LuS2 (C2/m) / DFT-r2SCAN / cell volume per atom: 21.6 Å³/atom
InSb (P63/mmc), on the lattice of InAs / DFT-r2SCAN / average DOS within approximately ±0.2 eV of the Fermi level: 0.328 states/eV per atom / average band velocity magnitude at EF: 9.849 10⁵ m/s
Zr4InSiC2 (P-6m2) / DFT-PBEsol / average DOS within approximately ±0.2 eV of the Fermi level: 0.362 states/eV per atom
FeCo4Pd (P6/mmm, #191) / HISS / computed band-gap energy: 0.00 eV
FeCo2B4 (Immm, #71) / DFT-PBEsol / net magnetization: 0.22 μ_B/atom
ScIr2Ga4 (R-3m, #166) / DFT-HSE06 / bulk modulus B: 158 GPa
Mg2ZnHgSe4 (Cm), -1% uniaxial strain along [100] / MACE-MPA-0 (machine-learned potential) / strain energy per atom: 0.530 meV per atom / uniaxial stress (tension positive): -0.624 GPa
CsNa4Cl5 (Immm) / DFT-PBEsol (remark: doubtful) / reciprocal of the direction-averaged inverse hole effective mass: 0.984 mₑ
CoPd2PtNi4 (P4/mmm, #123) / DFT-HSE06 / average DOS within approximately ±0.2 eV of the Fermi level: 0.408 states/eV per atom / spin polarisation in the vicinity of the Fermi level: -36.82 % / maximum local spin moment: 2.214 μ_B
NbMoCo (P1) / DFT-HSE06 / computed band-gap energy: 0.00 eV
MnAu2Ga (Fm-3m, #225) / DFT-HSE06 / average DOS within approximately ±0.2 eV of the Fermi level: 0.268 states/eV per atom / spin polarisation in the vicinity of the Fermi level: -18.58 % / maximum local spin moment: 4.327 μ_B
NiGeO3 (R32, #155), R32-ordered, unlike-pair fraction 75% / rigid-ion Morse (force field) / cell volume per atom: 9.7 Å³/atom